Calculated properties

Within r2SCAN meta-GGA, Nb2BiO6 (C2/m) is found to have a d(log moment)/d(log volume) of 0.23 and a hydrostatic bulk modulus of 124 GPa.
CrNb2Ti8Sb5 (I422) was studied in r2SCAN meta-GGA, where its d(log moment)/d(log volume) equals 3.50 and its hydrostatic bulk modulus equals 123 GPa.
Within r2SCAN+U, CrYGeO5 (Pbam) is found to have a d(log moment)/d(log volume) of 0.15 and a hydrostatic bulk modulus of 184 GPa.
Ga5IrRu4 (P4/mmm) was studied in r2SCAN meta-GGA, where its d(log moment)/d(log volume) equals 15.3 and its hydrostatic bulk modulus equals 229 GPa.
Within r2SCAN meta-GGA, MgCaBa6 (I4/mmm) is found to have a d(log moment)/d(log volume) of 0.12 and a hydrostatic bulk modulus of 9.6 GPa.
Within r2SCAN meta-GGA, Ni8ScCa3 (R3m) is found to have a d(log moment)/d(log volume) of 4.92 and a hydrostatic bulk modulus of 111 GPa.
Pd3NbTi4 (P4/mmm) was studied in r2SCAN meta-GGA, where its d(log moment)/d(log volume) equals 5.15 and its hydrostatic bulk modulus equals 149 GPa.
Within r2SCAN meta-GGA, CrAlZnS4 (Imma) is found to have a d(log moment)/d(log volume) of 0.34 and a hydrostatic bulk modulus of 95.1 GPa.
TaTi (P21/m) was studied in r2SCAN meta-GGA, where its d(log moment)/d(log volume) equals 20.9 and its hydrostatic bulk modulus equals 145 GPa.
Y2GaSi (Amm2) was studied in r2SCAN meta-GGA, where its d(log moment)/d(log volume) equals -0.31 and its hydrostatic bulk modulus equals 82.2 GPa.
Within r2SCAN meta-GGA, TaCrAl (Amm2) is found to have a d(log moment)/d(log volume) of 6.46 and a hydrostatic bulk modulus of 172 GPa.
Within r2SCAN meta-GGA, Mn4NbTi5 (P4/mmm) is found to have a d(log moment)/d(log volume) of 5.26 and a hydrostatic bulk modulus of 109 GPa.
Within r2SCAN meta-GGA, AuLa5 (P4/mmm) is found to have a d(log moment)/d(log volume) of 1.10 and a hydrostatic bulk modulus of 33.2 GPa.
CuSc2Ge (P21/m) was studied in r2SCAN meta-GGA, where its d(log moment)/d(log volume) equals 0.28 and its hydrostatic bulk modulus equals 93.1 GPa.
PtNiCa2O6 (P21/c) was studied in r2SCAN+U, where its d(log moment)/d(log volume) equals 1.12 and its hydrostatic bulk modulus equals 143 GPa.
NiZr3Sc3Te2 (P-62m) was studied in r2SCAN meta-GGA, where its d(log moment)/d(log volume) equals 6.53 and its hydrostatic bulk modulus equals 101 GPa.